r²SCAN run on Ba2Ta2O7 (Fd-3m) finished: crystal density = 7.69 g cm⁻³, E_hull (compound itself excluded from the hull) = 159 meV per atom, cohesive energy per atom = 6.77 eV atom⁻¹
r²SCAN+U run on LiNi2H3P4O14 (Cc) finished: crystal density = 3.04 g cm⁻³, E_hull (compound itself excluded from the hull) = -9 meV per atom
r²SCAN+rVV10 run on Te (I422) finished: crystal density = 4.11 g cm⁻³, E_hull (compound itself excluded from the hull) = 190 meV per atom, cohesive energy per atom = 2.32 eV atom⁻¹; vs experimental value: Te (P3121): cohesive energy = 196.73 kJ/mol (atomisation enthalpy at 298 K); Te (hexagonal-rhombohedral, P3121): density = 6.24 g/cm³ (293 K)
r²SCAN+rVV10 run on ZnGeAsP (I212121) finished: crystal density = 4.84 g cm⁻³, E_hull (compound itself excluded from the hull) = 7 meV per atom, cohesive energy per atom = 3.33 eV atom⁻¹
r²SCAN run on Ca2Ir6B (Fm-3m) finished: crystal density = 15.20 g cm⁻³, E_hull (compound itself excluded from the hull) = 230 meV per atom, cohesive energy per atom = 6.16 eV atom⁻¹, DOS at the Fermi level = 0.73 per eV per atom
r²SCAN run on GaAl7O12 (R-3) finished: crystal density = 4.33 g cm⁻³, E_hull (compound itself excluded from the hull) = 8 meV per atom, cohesive energy per atom = 6.25 eV atom⁻¹
r²SCAN+U run on CuMn2O6 (Pnnm) finished: crystal density = 5.35 g cm⁻³, E_hull (compound itself excluded from the hull) = 156 meV per atom, DOS at the Fermi level = 0.65 per eV per atom
PBEsol run on Mn2FeAl3 (P4/mmm) finished: crystal density = 5.60 g cm⁻³, E_hull (compound itself excluded from the hull) = 56 meV per atom, DOS at the Fermi level = 0.58 per eV per atom
r²SCAN run on CrTe3 (P21/c) finished: crystal density = 5.87 g cm⁻³, E_hull (compound itself excluded from the hull) = -4 meV per atom, cohesive energy per atom = 2.87 eV atom⁻¹
r²SCAN run on V3Co20B6 (Fm-3m) finished: crystal density = 8.30 g cm⁻³, E_hull (compound itself excluded from the hull) = 66 meV per atom, cohesive energy per atom = 5.21 eV atom⁻¹, DOS at the Fermi level = 0.79 per eV per atom
r²SCAN+rVV10 run on CsCu2Cl3 (Cmcm) finished: crystal density = 4.15 g cm⁻³, E_hull (compound itself excluded from the hull) = 31 meV per atom, cohesive energy per atom = 3.37 eV atom⁻¹
r²SCAN run on Ag2CdSiTe4 (I-42m) finished: crystal density = 5.70 g cm⁻³, E_hull (compound itself excluded from the hull) = 5 meV per atom, cohesive energy per atom = 2.79 eV atom⁻¹
r²SCAN+rVV10 run on Sn5Te6 (C2/m) finished: crystal density = 6.38 g cm⁻³, E_hull (compound itself excluded from the hull) = 16 meV per atom, cohesive energy per atom = 3.19 eV atom⁻¹, DOS at the Fermi level = 0.45 per eV per atom
r²SCAN run on LaCu3Ru4O12 (Im-3) finished: crystal density = 7.37 g cm⁻³, E_hull (compound itself excluded from the hull) = 9 meV per atom, cohesive energy per atom = 5.11 eV atom⁻¹, DOS at the Fermi level = 0.37 per eV per atom
r²SCAN+U run on BaVSi2O7 (I4/m) finished: crystal density = 4.14 g cm⁻³, E_hull (compound itself excluded from the hull) = 10 meV per atom; vs experimental value: BaVSi2O7 (suzukiite): density = 4 g/cm³
r²SCAN run on Li5TlCl8 (Cmmm) finished: crystal density = 3.06 g cm⁻³, E_hull (compound itself excluded from the hull) = 6 meV per atom, cohesive energy per atom = 3.18 eV atom⁻¹
r²SCAN run on CeNbO4 (I41/a) finished: crystal density = 5.96 g cm⁻³, E_hull (compound itself excluded from the hull) = -72 meV per atom, cohesive energy per atom = 7.01 eV atom⁻¹
r²SCAN+rVV10 run on MgHgCd2S4 (I-42m) finished: crystal density = 4.90 g cm⁻³, E_hull (compound itself excluded from the hull) = 29 meV per atom, cohesive energy per atom = 3.04 eV atom⁻¹
r²SCAN run on V4Al2CN (P-3m1) finished: crystal density = 5.02 g cm⁻³, E_hull (compound itself excluded from the hull) = 24 meV per atom, DOS at the Fermi level = 0.56 per eV per atom
r²SCAN+rVV10 run on Ba6ZrS8 (Fm-3m) finished: crystal density = 3.97 g cm⁻³, E_hull (compound itself excluded from the hull) = 46 meV per atom, cohesive energy per atom = 5.24 eV atom⁻¹
r²SCAN+U+rVV10 run on VTcOF5·4H2O (P21) finished: crystal density = 3.15 g cm⁻³, E_hull (compound itself excluded from the hull) = 22 meV per atom
r²SCAN run on Sr2TeCl2 (P-3m1) finished: crystal density = 3.85 g cm⁻³, E_hull (compound itself excluded from the hull) = 10 meV per atom, cohesive energy per atom = 4.21 eV atom⁻¹
r²SCAN+rVV10 run on Ag2ZnSiTe4 (I-4) finished: crystal density = 5.80 g cm⁻³, E_hull (compound itself excluded from the hull) = 1 meV per atom, cohesive energy per atom = 3.05 eV atom⁻¹
r²SCAN+rVV10 run on ZnVP2S6 (C2) finished: crystal density = 3.13 g cm⁻³, E_hull (compound itself excluded from the hull) = 15 meV per atom, cohesive energy per atom = 3.86 eV atom⁻¹
r²SCAN run on MoMnP (Pnma) finished: crystal density = 7.92 g cm⁻³, E_hull (compound itself excluded from the hull) = 9 meV per atom, cohesive energy per atom = 4.59 eV atom⁻¹, DOS at the Fermi level = 0.45 per eV per atom
r²SCAN+rVV10 run on LiBiCl4 (Cmmm) finished: crystal density = 3.84 g cm⁻³, E_hull (compound itself excluded from the hull) = 42 meV per atom, cohesive energy per atom = 3.06 eV atom⁻¹
r²SCAN run on elpasolite Rb2NaYF6 (Fm-3m) finished: crystal density = 3.83 g cm⁻³, E_hull (compound itself excluded from the hull) = 3 meV per atom, cohesive energy per atom = 4.78 eV atom⁻¹
r²SCAN run on Ti4CoBi2 (I4/mcm) finished: crystal density = 8.18 g cm⁻³, E_hull (compound itself excluded from the hull) = -31 meV per atom, cohesive energy per atom = 4.33 eV atom⁻¹, DOS at the Fermi level = 0.53 per eV per atom
r²SCAN run on ScMn2BC (Cmcm) finished: crystal density = 5.42 g cm⁻³, E_hull (compound itself excluded from the hull) = 43 meV per atom, cohesive energy per atom = 5.27 eV atom⁻¹, DOS at the Fermi level = 0.41 per eV per atom
r²SCAN run on Th2Al3Si (Pmm2) finished: crystal density = 7.03 g cm⁻³, E_hull (compound itself excluded from the hull) = 6 meV per atom, cohesive energy per atom = 5.10 eV atom⁻¹, DOS at the Fermi level = 0.68 per eV per atom
r²SCAN run on FeGe2 (I4/mcm) finished: crystal density = 7.77 g cm⁻³, E_hull (compound itself excluded from the hull) = 127 meV per atom, cohesive energy per atom = 4.04 eV atom⁻¹, DOS at the Fermi level = 0.15 per eV per atom; vs experimental value: density = 7.7 g/cm³ (tetragonal)
r²SCAN run on GaVO4 (P2/c) finished: crystal density = 5.31 g cm⁻³, E_hull (compound itself excluded from the hull) = 40 meV per atom, cohesive energy per atom = 5.44 eV atom⁻¹